First-principles data

* methylated amorphous SiO2 (a model of SiOCH), with 2.8 Si-CH3 and 1.4 OH per nm², reaction O-H* + SiHCl3 → O-SiHCl2* + HCl, 1.45 nm² cell, gas at 10 Pa: transition-state theory on rev-vdW-DF2//r2SCAN+rVV10 (remark: this method missed its lab check on sticking probabilities; a higher saddle may lie on the way; one patch of a glass that a learned potential made; the slab may have a lower form) common logarithm of the net per-site reaction rate in s⁻¹ at 150 °C, competition from other reactions ignored -6.5, common logarithm of the net per-site reaction rate in s⁻¹ at 250 °C, competition from other reactions ignored -5.4, common logarithm of the net per-site reaction rate in s⁻¹ at 350 °C, competition from other reactions ignored -4.6, common logarithm of the net per-site reaction rate in s⁻¹ at 450 °C, competition from other reactions ignored -4.0